formula & case & theory & IAO atomic charge on the departing Si atom [e] & Wiberg bond index (WBI) for the incipient Si–O bond \\
\hline
the transition state in the aqueous oxidation of the Si-Si bond of SiH3-SiH3 (a cluster model of silicon) by H2SO5 & 3 further explicit waters, etchant at 1 mol/L, its parts already together, one-step oxidation; at this point: 2 Si-O bonds form, Si-Si breaks, O-O breaks and 2 H transfers & ωB97M-V/SMD//B3LYP-D4 & 0.35 & 0.39 \\